Computed values

The neutral Hf vacancy (V_{Hf}) (6-fold site) in Hf₃Ge₂ (#127) (30-atom cell, Hf-rich) was studied in PBEsol, where its formation energy equals 3.42 eV.
The neutral Al vacancy (V_{Al}) (5-fold site) in Al₄Ba (#139) (45-atom cell, Al-rich) was studied in r2SCAN (remark: doubtful), where its formation energy equals 1.51 eV.
The neutral Al vacancy (V_{Al}) (14-fold site) in Al₃CoRu₂ (#65) (24-atom cell, from the pure elements) was studied in r2SCAN+rVV10, where its formation energy equals 4.71 eV.
The neutral Si vacancy (V_{Si}) (site 1 of 2) in HfGe₂Si₃N₈ (#5) (28-atom cell, from the pure elements) was studied in LDA (remark: doubtful: it includes the strain energy of another functional's geometry), where its formation energy equals 6.33 eV.